At the SevenNet-0 (machine-learned potential) level, Mn₂FeRuNi₂Ga₂ in P4̄m2, no. 115 shows a ΔH_mix relative to MnRuNiGa (F4̄3m) and MnFeNiGa (F4̄3m) of 4.498 meV atom⁻¹.